We ran r²SCAN on La₂MgPt₃Zn₄ [#115] and found that its Pt–Zn nearest-neighbor distance is 2.60 Å, its Mg–Zn nearest-neighbor distance is 2.63 Å and its La–Pt nearest-neighbor distance is 3.12 Å.

We ran r²SCAN on Sr₂MgAg₂ [#12] and found that its Mg–Ag nearest-neighbor distance is 2.83 Å, its shortest Ag–Ag distance is 2.84 Å and its Sr–Ag nearest-neighbor distance is 3.32 Å.

We ran r²SCAN on TaFe2B4 [Immm] and found that its shortest B–B distance is 1.78 Å, its Fe–B nearest-neighbor distance is 2.11 Å and its Ta–B nearest-neighbor distance is 2.37 Å.

We ran r2SCAN+rVV10 on Ba₂CaLaS₄ [#10] and found that its Ca–S nearest-neighbor distance is 2.91 Å, its La–S nearest-neighbor distance is 2.93 Å and its Ba–S nearest-neighbor distance is 3.14 Å.

We ran r²SCAN on Ni₁₅AlSi₄ [#123] and found that its Ni–Si nearest-neighbor distance is 2.42 Å, its shortest Ni–Ni distance is 2.44 Å and its Ni–Al nearest-neighbor distance is 2.46 Å.

We ran r²SCAN on SrMg₂InGa [#107] and found that its In–Ga nearest-neighbor distance is 2.67 Å, its Mg–Ga nearest-neighbor distance is 2.79 Å and its Sr–Ga nearest-neighbor distance is 3.53 Å.

When CsCo₂PdBr₈ [#148] is calculated with r2SCAN+U+rVV10, the Co–Br nearest-neighbor distance is 2.35 Å, the Pd–Br nearest-neighbor distance is 2.57 Å and the Cs–Br nearest-neighbor distance is 3.78 Å.

We ran r²SCAN on BaIr4Se8 [C2/m] and found that its Ir–Se nearest-neighbor distance is 2.41 Å and its Ba–Se nearest-neighbor distance is 3.27 Å.